{"compound": "α-CaF2", "system": "Cl(F) defect", "method": "G0W0@r2SCAN + r2SCAN relaxation energies", "remark": "the carriers may be the host's own; a charge may not be stable; the host's gap may be too narrow; not converged with the cell's size; not checked against measurements", "(2+/+) CTL above the VBM [eV]": 2.77, "(+/0) CTL above the VBM [eV]": 2.10}
{"compound": "extra Pb atom in fluorosilicate glass (SiOF) with 7% F", "system": "average of the lowest-energy sites of the cells", "method": "DD-PBE0 on r2SCAN geometries", "remark": "not checked against measurements; the glass is a bond-switching model", "(2+/+) CTL above the VBM [eV]": 5.15, "(+/0) CTL above the VBM [eV]": 7.11}